When an In substitutional on Sn in Ba2Sn (No. 62) (1 of 8 replaced) is calculated with PBEsol (remark: doubtful), the M_tot per cell is 0.230 μB and the maximum spin magnetic moment on a single atom is 0.029 μB. When TaW3 (No. 166) is calculated with LDA, the DOS within ~0.2 eV of E_F is 0.362 states/eV per atom and the Fermi velocity averaged over the Fermi surface is 7.661 10⁵ m/s. We ran AM05 on a neutral O-site vacancy in MgO (magnesium oxide) (in the magnesium-rich limit, using a cell of 54 atoms) (remark: doubtful: it includes the strain energy of another functional's geometry) and found that its defect formation enthalpy ΔH_f is 1.35 eV. Experimentally, GeO2 (phase not stated) has a formation enthalpy of -580 kJ/mol, or -2.004 eV/atom (298 K). We ran LDA on α-cristobalite germanium dioxide (remark: doubtful: it includes the strain energy of another functional's geometry) and found that its E_f is -1.83 eV per atom. We ran PBE on a (10-10) slab of Hf2CrN3 (No. 164) (slab thickness = 11.0 Å) and found that its ⟨d_NN⟩ is 2.075 angstrom, its slab thickness between the outermost nuclei is 9.781 angstrom and its shortest interatomic distance is 1.839 angstrom. We ran TPSS on In2GaAl2P5 (Cm) and found that its CBM effective mass is 0.15 mₑ. We ran PET-MAD-S 1.6 (machine-learned potential) on MoRuN2 (Pnnm) and found that its compression modulus is 291 GPa. We ran r2SCAN+D3(BJ) on I substituting for S (next to 3 Hf) in HfSnS2Se2 (P3m1) (1 in 8) and found that its substitutional energy is 1.07 eV. We ran PBE+D3(BJ) on a (11-20) slab of GaAlNP (No. 160) (slab thickness = 8.7 Å) and found that its IP is 4.64 eV. We ran PBE on the (001) surface of Fe (Fd-3m) (6.1 Å film) and found that its DOS within ~0.2 eV of E_F is 1.109 states/eV per atom, its spin polarization P close to the Fermi level is -26.04 % and its maximum spin magnetic moment on a single atom is 2.928 μB. When a neutral Mo vacancy (site 2 of 2) in TiMo3N4 (P-6m2) (32-atom cell, from the pure elements) is calculated with rSCAN (remark: doubtful: it includes the strain energy of another functional's geometry), the defect formation enthalpy ΔH_f is 1.07 eV. When In3Al3As5P (No. 8) is calculated with r²SCAN, the mean nearest-neighbour (NN) distance of arsenic for a coordination number of 4 is 2.552 angstrom and the mean nearest-neighbour (NN) distance of phosphorus for a coordination number of 4 is 2.462 angstrom. When PtAuSn8 (No. 21) is calculated with PET-MAD-S 1.6 (machine-learned potential), the atomic volume is 24.8 Å3/atom. We ran PBEsol on a neutral O-site vacancy (next to 2 Sc and 1 Ta) in wolframite-type scandium tantalate (24-atom supercell) and found that its calculated largest energy gap near the Fermi level is 2.915 eV and its calculated HOMO-LUMO gap is 0.857 eV. When a (0001) slab of ilmenite zinc metastannate (slab thickness = 18.7 Å) is calculated with PBEsol+D3(BJ), the conduction band minimum below the vacuum level is 4.99 eV. We ran PBE on VMoNi4 (No. 12) and found that its DOS within ~0.2 eV of E_F is 0.781 states/eV per atom. When Na2PdI2Br4 (No. 139) is calculated with LDA, the atomic volume is 29.0 Å3/atom. We ran r²SCAN on LaY2TaO7 (Cmcm) and found that its hole effective mass m_h* harmonically averaged over directions is 1.954 mₑ. We ran HSE06@PBE on CdZnS2 (No. 156) and found that its calculated largest energy gap near the Fermi level is 2.326 eV and its calculated HOMO-LUMO gap is 2.326 eV. When RuNiAgAl2 (No. 107) is calculated with PBEsol, the atomic volume is 13.4 Å3/atom. We ran PBE on CdPbSSe (R3m) and found that its atomic volume is 25.5 Å3/atom. We ran PBE on La substituting for Ba in rhombohedral BaTiO3 (R3m) (under -1.6% of biaxial strain in the (0001) plane, 1 in 7) (remark: doubtful) and found that its substitutional energy is -1.23 eV. When the (100) surface of Li3PS4 (I-42m) (14.0 Å film) is calculated with PBE, the ⟨d_NN⟩ is 2.185 angstrom, the slab thickness between the outermost nuclei is 13.65 angstrom and the shortest interatomic distance is 2.026 angstrom. When a Cu substitutional on Mg in MgSnSb2 (No. 160) (14.3% Cu-doped) is calculated with AM05, the DOS within ~0.4 eV of E_F is 0.263 states/eV per atom.